DFT results

rVV10 predicts that Al2NI (P-6m2) has a density of electronic states g(E) within roughly 0.2 eV on either side of the Fermi level of 0.182 states/eV per atom.